First-principles data

When the (100) MnTaGe4 surface (space group C2/m) (12.2 Å thick layer) is calculated with PBEsol (remark: doubtful: it includes the strain energy of another functional's geometry), the surface energy is 1.14 J m-2.

When the (001) ordered CoGe0.5Si0.5 surface (space group P2_1) (4.5 Å thick layer) is calculated with PBEsol, the surface energy is 2.16 J m-2.

When the (10-10) Nb2TaN3 surface (space group P-62m) (8.9 Å thick layer) is calculated with r2SCAN+rVV10 (remark: doubtful: it includes the strain energy of another functional's geometry), the surface energy is 3.15 J m-2.

We ran MS2 on the (11-20) ordered In0.5Al0.5Sb surface (space group R3m) (9.0 Å thick layer) (remark: doubtful: it includes the strain energy of another functional's geometry) and found that its surface energy is 0.54 J m-2.

We ran PBE+D3(BJ) on the (111) fcc Ag surface (9.4 Å thick layer) and found that its surface energy is 1.35 J m-2. When Ag (Fm-3m) is measured, the mean surface energy is 1.14 J/m² (crystal-vapor).

We ran PBEsol on the (110) B1 BaO surface (9.8 Å thick layer) and found that its surface energy is 0.89 J m-2.

When the (100) Cu2BaPAs surface (space group I4mm) (4.1 Å thick layer) is calculated with WC (remark: doubtful: it includes the strain energy of another functional's geometry), the surface energy is 0.79 J m-2.

We ran LAK on the (110) zinc blende TiC surface (space group F-43m) (5.0 Å thick layer) (remark: doubtful: it includes the strain energy of another functional's geometry) and found that its surface energy is 2.12 J m-2. When TiC (Fm-3m) is measured, the mean surface energy is 1.19 J/m² (face).